Computed values

At the LAK on r2SCAN geometries level, an In atom (bonded to 5 O; 3.19 Å from the defect) at interstitial H (charge -1; as a hydroxyl; nearest metals Zn at 2.4 Å, In at 2.8 Å, In at 2.9 Å, In at 3.0 Å and In at 3.1 Å) in a-In-Zn-O (cation ratio In:Zn = 2:1) (remark: such values missed their lab check, which had only other elements; a learned potential made the glass; metals trap two of the electrons, and in HSE06 such forms are almost never as stable as charge +1) shows a quadrupole coupling C_Q of ¹¹⁵In of 120 MHz.

According to LAK on r2SCAN geometries, an O atom (bonded to 4 In; 3.13 Å from the defect) at an O vacancy (charge +2; the missing O was bonded to 2 In, 1 Ga and 1 Zn; nearest metals Zn at 2.3 Å, In at 2.5 Å, In at 2.7 Å, Ga at 2.9 Å and In at 3.1 Å) in In-Ga-Zn oxide (amorphous, 3:1:1 metal atomic ratio) (remark: such values missed their lab check; a learned potential made the glass) has a quadrupole coupling C_Q of ¹⁷O of 1.84 MHz.

According to HSE06 + one-dimensional multiphonon theory, the Hf–vacancy complex (Hf_Ga–V_O) in beta-gallium(III) oxide (CN(Ga site) = 6 O at 2.00 Å on average, CN(O site) = 3 Ga at 1.87 Å on average, total moment 1 μ_B in the +2 charge state and 0 μ_B in the +1 charge state, using the metastable structure of the +2 charge state) (remark: one charge is never the lowest (negative U); the pair isn't bound at some charges; from an extrapolated curve; other routes probably dominate; such values missed their lab check badly, and real capture can be far faster) has a direct multiphonon capture cross-section at 300 K (electron capture at charge +2) of 1.3e-15 cm², a direct multiphonon capture cross-section at 150 K (electron capture at charge +2) of 2.4e-16 cm², a direct multiphonon capture cross-section at 450 K (electron capture at charge +2) of 4.7e-15 cm², a direct multiphonon capture coefficient at 300 K (electron capture at charge +2) of 2.8e-08 cm³/s and an activation energy of the capture cross-section near 300 K (electron capture at charge +2) of 0.08 eV.

According to r2SCAN ΔSCF, the O atom (of those within 4 Å) whose 1s level changes most at an O vacancy holding one H (charge -1; with two electrons trapped on metals) in amorphous In-Ga-Zn oxide (In:Ga:Zn = 5:1:3) (remark: not checked against measurements; a learned potential made the glass; most sites may ionize in a larger cell; most sites are probably less stable than at charge +1) has a scatter (1σ) of the core-level O 1s binding-energy shift (over 18 sites) of 0.41 eV.

According to r²SCAN, the C–Si complex (C_Ge–Si_Ge) in germanium (at the measured lattice, charge 0, C3v symmetry, local vibrational mode: the 3rd highest of 4, 2-fold degenerate) has a share of the mode's kinetic energy (on the defect's Si) of 0.75, a share of the mode's kinetic energy (on a Ge 2.47 Å from the defect's Si, the highest in share of 3 such) of 0.06, a share of the mode's kinetic energy (on a Ge 2.47 Å from the defect's Si, the 2nd highest in share of 3 such) of 0.06, a share of the mode's kinetic energy (on a Ge 2.47 Å from the defect's Si, the 3rd highest in share of 3 such) of 0.06 and a share of the mode's kinetic energy (on the defect's C) of 0.05.

According to harmonic transition-state theory on r2SCAN+rVV10//rev-vdW-DF2, AlH(CH₃)₂I_ads + Cu_ads → AlH(CH₃)I_ads + Cu(CH₃)_ads on the θ-CuAl₂(101) surface terminated by both Al and Cu (remark: the same calculation in rev-vdW-DF2 missed its lab check on barriers; a bond is so stretched that an adsorbate may be little more than its pieces; the barrier may be far too high, as the path may not begin at the reactant's lowest pose; only an estimate, as no saddle converged; further bonds break past the saddle) has a log10 of the forward rate constant in s⁻¹ (200 °C, per site at unit coverages) of -1.9, a log10 of the forward rate constant in s⁻¹ (300 °C, per site at unit coverages) of 0.5 and a log10 of the forward rate constant in s⁻¹ (400 °C, per site at unit coverages) of 2.3.

At the PW6B95-D3(BJ)//ωB97X-D3(BJ) level, the gas-phase protolysis WOF4 + CH3CH(CH3)OH → WO(CH3CH(CH3)O)F3 + HF (remark: the same calculation in ωB97M-V missed its lab check on activation energies) shows an activation enthalpy at 298 K (from separated reactants, singlet path) of -6.9 kJ/mol.

At the RPBE//rev-vdW-DF2 level, RhCl(PF₃)₂* → Rh(PF₃)₂* + Cl* on Rh(211) already carrying 11.2 × 10¹⁴ B adatoms/cm² (1.78 nm² surface supercell) (remark: the surface itself rearranges; only an estimate, as no saddle converged; the clean surface's value is doubtful) shows an energy of the transition state less that on the clean surface, both relative to the gas of 0.19 eV.

At the r2SCAN on HSE06 geometries level, the Zr–vacancy complex (Zr_La–V_O) in hexagonal lanthana (charge -2, spin 3/2, on the O site with 4 La at a mean 2.39 Å, about C3v symmetry, nucleus: La with 7 O at 2.39 to 2.79 Å, 3.87 Å from the atom with the most spin, mean of 3 alike) (remark: hardly checked against measurements for such a metal; the orbital term is left out, and may be large; the isotropic part lacks core polarization) shows an isotropic ¹³⁹La hyperfine coupling a of 0.85 MHz and an axial ¹³⁹La hyperfine coupling b (A∥ = a + 2b) of 0.61 MHz.

According to r2SCAN+rVV10, a Si atom (in Cl5Si2; bonded to 2 Cl and Si, and to O of the surface) of the adsorbed product of the step O-H* + Si2Cl6 → O-Si(SiCl3)Cl2* + HCl (SiCl3 = trichlorosilyl) on GaN(0001) surface with 3/4 of the topmost Ga atoms terminated by OH and the remaining 1/4 by H₂O (surface concentration Γ = 0.95 nm⁻²) (remark: the slab has an unscreened polarization field; the surface is metastable, as it has a lower form; the product may have lower forms) has a bond length Si-Cl of 2.08 Å, a bond length Si-Si of 2.35 Å, a bond length Si-O (to the surface) of 1.58 Å and a height above the adsorbate-free surface's top heavy atom of 1.6 Å.

At the r2SCAN+rVV10 level, a Ge3≡Ge• dangling bond near the GeO₂/Ge(001) interface (0.9 Å into the Ge from interface 1, total charge 0, reaction: Ge-F + H2O → Ge-OH + HF) (remark: one path at one site in one model; not checked against measurements) shows an energy of the initial state relative to the neutral passivated site alone and H2O in the gas of -0.65 eV and an energy of the final state relative to the neutral passivated site alone and H2O in the gas of -0.42 eV.

According to transition-state theory with Eckart tunneling on r2SCAN-D4//ωB97X-D3(BJ), the protonolysis reaction Ru(NH₂)Cl₃(g) + NH₃(g) → Ru(NH₂)₂Cl₂(g) + HCl(g) (remark: the same calculation in ωB97M-V missed its lab check on rates; the pair may be trapped as a complex) has a log10 of the rate constant in cm³ molecule⁻¹ s⁻¹ (100 °C, high-pressure limit) of -14.3, a log10 of the rate constant in cm³ molecule⁻¹ s⁻¹ (200 °C, high-pressure limit) of -14.2, a log10 of the rate constant in cm³ molecule⁻¹ s⁻¹ (300 °C, high-pressure limit) of -14.1 and a log10 of the rate constant in cm³ molecule⁻¹ s⁻¹ (400 °C, high-pressure limit) of -14.0.

According to r2SCAN-D4/SMD//B3LYP-D4, Si–O bond cleavage in Si(OH)₃-OSi(NH₂)₃ (silicon oxynitride cluster model) by H2O in aqueous solution (3 additional explicit water molecules, pure water, associative mechanism) (remark: this method missed its lab check; in ωB97M-V/SMD it lies below a neighboring minimum, so is no barrier from that side) has a Gibbs energy of the first transition state relative to the separated reactants (Si-O forms, 25 °C) of 52.5 kJ/mol.

At the r²SCAN level, an O atom (bonded to 2 In and 1 Ga; 3.58 Å from the defect) at an O vacancy with one H 4.1 Å away (charge -1; as H on metal; the missing O was bonded to 2 Ga and 1 Zn; the metals nearest to the vacant site are In at 2.0 Å, In at 2.1 Å, In at 2.4 Å, Ga at 2.8 Å and Ga at 3.5 Å) in amorphous-phase InGaZnO₄ (remark: not checked against measurements; a learned potential made the glass; it may ionize in a larger cell; metals trap two of the electrons, and in HSE06 such forms are almost never as stable as charge +1; without the cell's charged background, about 0.2 eV higher per unit of positive charge; with the core hole its sign may differ) shows an initial-state O 1s binding-energy shift (relative to its element's mean in the defect-free film) of -0.53 eV and an initial-state O 1s binding-energy shift (relative to the same atom without the defect) of -0.34 eV.

According to r²SCAN, N_O in the TiN(001)/m-HfO₂(010)/TiN(001) stack with 7.5 excess O per nm² (3-fold Hf-coordinated site in m-HfO₂, 4.5 Å from the electrode's outermost plane at interface 1, 9.4×10¹³ cm⁻²) (remark: one site in one model) has a charge state at the electrode's Fermi level of -1 e, a number of Bader electrons that the electrode gains from the defect of -0.35, a Bader charge of the N atom of -1.70 e and a length of the N atom's shortest bond, to Hf of 2.030 Å.

At the RPBE//rev-vdW-DF2 level, the reaction Hdmap* → dmap* + H* on Al-terminated Ni2Al3(10-11) (Hdmap: 1-dimethylamino-2-propanol, dmap: 1-dimethylamino-2-propoxide) shows an activation barrier from the adsorbed reactant of 0.27 eV and an energy of the transition state relative to the gas-phase reactant of 0.13 eV.

According to HSE06 (relaxed in HSE06), amorphous indium gallium zinc oxide (In:Ga:Zn = 4:2:3 in atomic ratio) with interstitial oxygen (remark: a learned potential made the glass; not checked against measurements, and a related check on crystals missed) has a standard deviation over sites of the transition level (-1/-2) of 0.22 eV and a standard deviation over sites of the transition level above valence band (-1/-2) of 0.24 eV.

At the r2SCAN+rVV10 level, the band of the O-H stretch of hydrogen-bonded OH bonded to Ru and Si (one mode per cell) at the reacting site after the step O-Ru(C5H5)(CO)2* + H2O → O-Ru(OH)(CO)2* + CpH (earlier: RuCpEt(CO)2 binds at O-H and loses Et as C2H6) on hydroxylated α-cristobalite SiO₂(101) (single silanols, 4.9 OH/nm²) (1.6 nm² supercell) (remark: such values missed their lab check in r2SCAN+rVV10; the product may have lower forms; rough for a hydrogen-bonded group) shows an anharmonic wavenumber (Morse estimate) of 3394 cm-1.

At the r2SCAN on PBEsol geometries level, randomly distributed substitutional S on W sites in cubic tungsten (Im3̄m, #229) (defect-to-lattice-site ratio 3.0:100) shows a density of states at the Fermi level of 0.42 states/(eV atom).

According to PBEsol on r2SCAN geometries, Ge diffusion via vacancies in cubic niobium monocarbide (Fm3̄m, #225) (substitutional on the C site, paired with V_C) (remark: the same calculation in r2SCAN missed its lab check; the ideal crystal is unstable in this method) has an activation energy of diffusion at a fixed vacancy concentration of 3.29 eV.

At the r²SCAN level, Sb (Si site) at the Si-term. NiSi₂(111)/Si-term. 3C-SiC(111) coincidence interface (substituting on the most compressed Si site, one solute atom per 1.13 nm², matched at 9:13 surface cells, rotated by 13.9°, SiC strained by 2.9% and 2.9%) (remark: not checked against measurements; an idealized interface, with no sites tried inside the SiC) shows a segregation energy from a substitutional site in bulk NiSi2 (negative if bound) of 0.47 eV.

According to B3LYP-D4/C-PCM with no outer waters, aqueous [Mn(C2H3O2)(H2O)5]²⁺ (octahedral, quintet, ligand bound by 1 carboxyl O; ligand, in any protonation state: acetate) has a O-H bond length of the most positive H of 0.975 Å, a zero-point energy of 459.7 kJ/mol and a coordination number of Mn of 6.

At the r2SCAN+rVV10 level, a restructured form of adsorbate-free C54-TiSi₂(001) after adsorbing 5.1 F per nm² (surface unit cell of 1.57 nm²) (remark: a rebuilt layer, which a real surface needn't reach) shows a mean Bader charge before the modification (surface Ti bonded to 1 F of the added atoms) of 1.25 e, a mean Bader charge after the modification (surface Ti bonded to 1 F of the added atoms) of 1.55 e, a mean length of the intact back bonds to Si, Ti before the modification (surface Ti bonded to 1 F of the added atoms) of 2.634 Å and a mean length of the intact back bonds to Si, Ti after the modification (surface Ti bonded to 1 F of the added atoms) of 2.773 Å.

At the HSE06 band edges on the r2SCAN+rVV10 line-up level, a shorted Hf₀.₅Zr₀.₅O₂-based FeCAP (Pca21 phase, (111) orientation) with Rh(111) electrodes (6 cation planes thick, ordered alloy, fcc Rh strained to fit the film, abrupt single-domain model, polarization counted from cubic fluorite, with 1/2 H added for each outermost cation at its top interface, polarized toward the top interface) (remark: this method missed its lab check) shows an electron barrier (interface that the polarization points away from) of 2.49 eV, an electron barrier (interface that the polarization points toward) of 2.59 eV, a hole barrier (interface that the polarization points away from) of 3.26 eV and a hole barrier (interface that the polarization points toward) of 3.16 eV.

According to r2SCAN+rVV10//rev-vdW-DF2, SiH₃CH₃* → SiH₂CH₃* + H* on the Si-terminated CoSi₂(111) surface with 0.7 iPr-DAD/nm² preadsorbed (1.49 nm² cell, iPr-dad: 1,4-diisopropyl-1,4-diazabutadiene) (remark: the same calculation in rev-vdW-DF2 missed its lab check on clean surfaces' barriers; any barrier to entering the layer is left out; DFT didn't follow the whole path; an earlier saddle may be higher; the top lies below the separated reactants or products) has an energy of the transition state relative to the gas-phase reactant of -0.57 eV.

At the PBEsol on rescaled r2SCAN geometries level, an additional S atom in a-MoN (averaged over supercells, no ZPE correction) (remark: not checked against measurements; a most stable site has a host atom moved to another place, and a lower one may have been missed; an unconverged hop may be higher; leaves out a cell with no converged saddle; for H in metallic glasses such barriers are mostly above the measured ones; a learned potential made the glass) shows an activation energy of diffusion of 3.53 eV.

At the r2SCAN+rVV10 level, CF2 adsorbed on hydroxylated monoclinic ZrO2(001), with 7.5 bridging OH per nm² (coverage 0.93 per nm², intact) (remark: at best metastable, as a reacted form is lower in r2SCAN+rVV10) shows a deformation energy of the surface of 1.04 eV, a deformation energy of the adsorbate of 0.28 eV, an interaction energy of the deformed adsorbate and surface of -2.85 eV, a nonlocal dispersion term of the adsorption energy of -0.21 eV, a zero-point energy change on adsorption of 0.10 eV and a highest harmonic wavenumber of the adsorbate of 1069 cm-1.

At the DD-RSH-CAM level, a Ce-for-Ga substitution (Ce_Ga) in monoclinic GaAl₇N₈ (Cm, #8) (alloy with an ordered atomic arrangement) (remark: not checked against measurements) shows a highest stable charge of 1 e and a lowest stable charge of 0.00 e.

According to rev-vdW-DF2, Ti(N(CH3)2)2Cl2 adsorbed on Al-terminated γ-TiAl(110) precovered with 3.7 CH3CH(CH2)CH3 per nm² (1.37 nm² surface supercell) (remark: the surface itself rearranges; may include a further rebuilding of the surface) has a net Bader charge on the adsorbate of 0.00 e, a work function change on adsorption of -0.07 eV and a highest harmonic wavenumber of the adsorbate of 3035 cm-1.

At the r²SCAN level, interstitial H near the HfO₂–GaAs(001) interface (Ga-terminated GaAs) (0.1 Å into the GaAs from interface 2, the lower cation-terminated (001) face of GaAs against HfO2, bonded to 1 O at charge +1, bonded to 1 Ga + 1 Hf at charge -1) (remark: one site in one model; the H stays a proton, with its electrons on the stack's own atoms; the same calculation in HSE06 missed its lab check) shows an effective correlation energy U (charge 0) of -0.32 eV.

At the RPBE level, a single Zn adatom at a close-packed step of Au(100) (remark: the same calculation in r2SCAN+rVV10 missed its lab check on metal adatoms) shows an adsorption energy at the step's foot, from the free atom (negative if bound) of -1.168 eV.

At the HISS + one-dimensional multiphonon theory with HSE06 coupling level, the S–H complex (S_As–Hᵢ) in gallium(III) arsenide (net spin moment: 0 μB for charge +2, 1 μB for charge +1, metastable defect configuration for charge +1) (remark: one charge is never the lowest (negative U); the pair isn't bound at some charges; such values missed their lab check badly, and real capture can be far faster) shows a direct multiphonon capture cross-section at 300 K (hole capture at charge +1) of 2.1e-19 cm².